DFT results

At the SevenNet-l3i5 (machine-learned potential) level, cubic SrLaAgIn in F$\bar{4}$3m shows a polycrystalline P-wave velocity of 3.160 km/s, a v$_t$ (polycrystal) of 1.582 km/s and a Debye characteristic temperature from elastic data of 168.1 K.
At the GGA-PBEsol level, cubic strontium polonide (SrPo) in Fm$\bar{3}$m shows a polycrystalline P-wave velocity of 2.997 km/s, a v$_t$ (polycrystal) of 1.727 km/s and a Debye characteristic temperature from elastic data of 168.9 K.
At the GGA-PBEsol level, MoWRh6Al4 in I4/mmm shows a polycrystalline P-wave velocity of 6.430 km/s, a v$_t$ (polycrystal) of 3.646 km/s and a Debye characteristic temperature from elastic data of 506.7 K.
According to PET-MAD-S 1.6 (machine-learned potential), cubic AuAgSb in F$\bar{4}$3m has a polycrystalline P-wave velocity of 2.974 km/s, a v$_t$ (polycrystal) of 0.901 km/s and a Debye characteristic temperature from elastic data of 108.3 K.
At the PET-MAD-S 1.6 (machine-learned potential) level, cubic Fr$_2$NiCl$_6$ in Fm$\bar{3}$m shows a polycrystalline P-wave velocity of 2.794 km/s, a v$_t$ (polycrystal) of 1.326 km/s and a Debye characteristic temperature from elastic data of 143.1 K.
At the PET-OMat-S (machine-learned potential) level, cubic MoMnAs in F$\bar{4}$3m shows a polycrystalline P-wave velocity of 5.926 km/s, a v$_t$ (polycrystal) of 3.238 km/s and a Debye characteristic temperature from elastic data of 435.4 K.
According to SevenNet-0 (machine-learned potential), Y2CuGa in Fm-3m has a polycrystalline P-wave velocity of 3.976 km/s, a v$_t$ (polycrystal) of 1.875 km/s and a Debye characteristic temperature from elastic data of 223.6 K.
According to PET-MAD-S 1.6 (machine-learned potential), cubic BaCuSi in P2$_1$3 has a polycrystalline P-wave velocity of 4.176 km/s, a v$_t$ (polycrystal) of 2.213 km/s and a Debye characteristic temperature from elastic data of 254.8 K.
At the SevenNet-0 (machine-learned potential) level, monoclinic ordered Ga$_{0.5}$Al$_{0.5}$Sb$_{0.75}$P$_{0.25}$ in Pm shows a polycrystalline P-wave velocity of 4.087 km/s, a v$_t$ (polycrystal) of 2.045 km/s and a Debye characteristic temperature from elastic data of 226.4 K.
At the MACE-MPA-0+D3(BJ) (machine-learned potential) level, monoclinic ordered In$_{0.375}$Ga$_{0.625}$P$_{0.5}$As$_{0.5}$ in Cm shows a polycrystalline P-wave velocity of 4.832 km/s, a v$_t$ (polycrystal) of 2.556 km/s and a Debye characteristic temperature from elastic data of 296.4 K.
At the r²SCAN level, antiperovskite Sr3SnO in Pm-3m shows a polycrystalline P-wave velocity of 4.597 km/s, a v$_t$ (polycrystal) of 2.874 km/s and a Debye characteristic temperature from elastic data of 312.9 K.
According to GGA-PBEsol, tetragonal FePd$_3$ in I4/mmm has a polycrystalline P-wave velocity of 5.159 km/s, a v$_t$ (polycrystal) of 2.558 km/s and a Debye characteristic temperature from elastic data of 354.6 K.
At the GGA-PBEsol level, BiMnSe3 in P21/m shows a polycrystalline P-wave velocity of 2.838 km/s, a v$_t$ (polycrystal) of 1.326 km/s and a Debye characteristic temperature from elastic data of 156.2 K.
At the GGA-PBEsol level, tetragonal MgYAgAu in I4/mmm shows a polycrystalline P-wave velocity of 3.754 km/s, a v$_t$ (polycrystal) of 1.894 km/s and a Debye characteristic temperature from elastic data of 232.4 K.
At the GGA-PBEsol level, rock-salt yttrium bismuthide shows a polycrystalline P-wave velocity of 3.592 km/s, a v$_t$ (polycrystal) of 2.048 km/s and a Debye characteristic temperature from elastic data of 217.2 K.
According to PET-MAD-S 1.6 (machine-learned potential), BaCaAu2 in Fm-3m has a polycrystalline P-wave velocity of 2.724 km/s, a v$_t$ (polycrystal) of 1.355 km/s and a Debye characteristic temperature from elastic data of 149.0 K.
According to HSE, orthorhombic Sc$_4$CSe$_2$S in Cmmm has a polycrystalline P-wave velocity of 6.579 km/s, a v$_t$ (polycrystal) of 3.912 km/s and a Debye characteristic temperature from elastic data of 493.6 K.
According to PET-OMat-S (machine-learned potential), monoclinic Ga$_5$AlPNAs$_4$ in Cm has a polycrystalline P-wave velocity of 5.169 km/s, a v$_t$ (polycrystal) of 3.012 km/s and a Debye characteristic temperature from elastic data of 361.4 K.
At the PET-OMat-S (machine-learned potential) level, ZrNiCuAl in F-43m shows a polycrystalline P-wave velocity of 5.362 km/s, a v$_t$ (polycrystal) of 2.517 km/s and a Debye characteristic temperature from elastic data of 344.6 K.
At the AM05+U level, BeZn3Se4 in P-43m shows a polycrystalline P-wave velocity of 4.593 km/s, a v$_t$ (polycrystal) of 2.538 km/s and a Debye characteristic temperature from elastic data of 307.6 K.
At the PET-OMat-S (machine-learned potential) level, V6FeIr in Pm-3 shows a polycrystalline P-wave velocity of 6.386 km/s, a v$_t$ (polycrystal) of 3.415 km/s and a Debye characteristic temperature from elastic data of 481.1 K.
At the GGA-PBEsol level, monoclinic Pb$_2$RuBiO$_6$ in P2$_1$/c (remark: not the ground state) shows a polycrystalline P-wave velocity of 4.136 km/s, a v$_t$ (polycrystal) of 1.954 km/s and a Debye characteristic temperature from elastic data of 270.1 K.
According to GGA-PBEsol, orthorhombic ordered Ta$_{0.5}$Nb$_{2.5}$W$_2$Mo$_2$ in Amm2 has a polycrystalline P-wave velocity of 5.453 km/s, a v$_t$ (polycrystal) of 2.794 km/s and a Debye characteristic temperature from elastic data of 367.7 K.
At the MACE-MPA-0 (machine-learned potential) level, cubic LiTaCoGa in F$\bar{4}$3m shows a polycrystalline P-wave velocity of 5.439 km/s, a v$_t$ (polycrystal) of 3.032 km/s and a Debye characteristic temperature from elastic data of 428.2 K.